Ag in Fm-3m | DFT-PBE | a 4.148 Å [experiment: a = 4.085 Å (fcc)]
Si2GeN4(010) slab in P21/m, 7.5 Å film | HSE06@PBE | calculated bandgap 2.16 eV
Pb2SnBr2I4 in P3m1, tellurium incorporated on the bromine sublattice (TeBr) (next to 3 Pb), 1 in 8 | PBE+D3(BJ) | substitutional energy 2.46 eV
ordered W0.5Mo0.5Si2(100) slab in Cmmm, 9.0 Å film | DFT (LDA) | specific surface energy 2.56 J/m²
In2NS in R-3m, neutral sulfur on the nitrogen site (SN), 28-atom cell | DFT-PBE | average outward displacement of the defect's nearest neighbors 0.218 Å | maximum change in position of a host atom 0.227 Å
ZnAl2 in P-3m1, indium incorporated on the aluminum sublattice (InAl) (next to 12 Al), 1 in 16 | PBE+D3 (remark: doubtful: it includes the strain energy of another functional's geometry) | substitutional energy 0.82 eV
RbAu4In2 in I4/mcm, Sr substituting for Rb, 1 in 4 | DFT-r2SCAN | a 8.862 Å | length of lattice vector c 8.375 Å | average nearest-neighbor distance at the 8-coordinate dopant site 3.326 Å | relative change in volume per atom -0.987 %
GeBiInTe4 in R3m, atomically thin sheet, 1 layer | DFT-r2SCAN (remark: doubtful) | E_vac − E_CBM 4.57 eV
hexagonal TaSi2(0001) slab, 4.4 Å film | DFT-PBEsol | D(E) averaged from about 0.2 eV below to about 0.2 eV above EF 0.595 states/eV per atom
BaNi2AsP in I4mm, (100) surface, 7.9 Å film | DFT-PBEsol | specific surface energy 0.86 J/m²
GaAl5P6 in Cm | DFT-PBE | a 14.43 Å | lattice parameter b 3.889 Å | length of lattice vector c 9.271 Å
LaPt2GeSi in Pmm2 | DFT-PBE | calculated bandgap 0.00 eV
ordered Ta0.25Nb0.75N in Imm2, bismuth incorporated on the niobium sublattice (BiNb) (site 2 of 2), 16.7% Bi | DFT-PBE (remark: doubtful: the average over energy may be far from the value at the Fermi level itself, and can even change the other way) | D(E) averaged from about 0.4 eV below to about 0.4 eV above EF 0.251 states/eV per atom
MoTe2 in P21/m, sheet, 1 layer | DFT (LDA) | D(E) averaged from about 0.2 eV below to about 0.2 eV above EF 0.197 states/eV per atom
ordered Sn0.25Ge0.25Si0.5O2 in P-1 | DFT-PBEsol | mean electronic dielectric constant ε∞ 3.982 | static refractive index n(0) averaged over directions 1.996
ordered In0.5Ga0.5Sb in Cm | DFT (LDA) | formation energy per atom -0.09 eV per atom
Cs4NCl in P-43m, carbon incorporated on the nitrogen sublattice (CN), 1 in 4 | DFT-PBEsol (remark: doubtful: the moment doesn't fit the electron count, so bands are partly filled on this k-mesh) | net spin magnetisation per cell 2.621 μ_B | largest single-site spin moment (m_max) 1.039 μ_B
Heusler Ni2MnSi, neutral silicon on the nickel site (SiNi), 32-atom cell | DFT-PBEsol | D(E) averaged from about 0.4 eV below to about 0.4 eV above EF 0.652 states/eV per atom | electron spin polarization in an energy window around EF -24.14 % | net spin magnetisation per cell 27.74 μ_B | largest single-site spin moment (m_max) 3.154 μ_B
ordered Mg0.25Zn0.75O(010) slab in Amm2, 7.7 Å film | MACE-MPA-0 (machine-learned potential) (remark: doubtful: the cell's symmetry or starting geometry may have kept it from a lower structure) | specific surface energy 2.29 J/m²
Ti4Co3IrSb4 in P-43m | DFT-r2SCAN | direction-averaged hole mass mh (harmonic mean) 0.664 mₑ | ΔH_mix relative to TiCoSb (F-43m) and TiIrSb (F-43m) 17.15 meV per atom
ordered In0.8Ga0.2Sb0.8As0.2 in Imm2 | DFT-PBEsol | V/N 32.0 Å^3/atom
alpha-SnO in P4/nmm, atomically thin sheet, 1 layer | DFT (LDA) | cleavage energy Ecl 0.50 J/m²
ordered GeSb2Se0.5Te3.5 in Cm | GLLB-SC | direction-averaged hole mass mh (harmonic mean) 0.300 mₑ
C40 VSi2(0001) slab in P6222, 6.3 Å film | DFT-r2SCAN | calculated bandgap 0.00 eV [experiment: bulk VSi2 (P6222): band gap 0 eV (a metal, no gap)]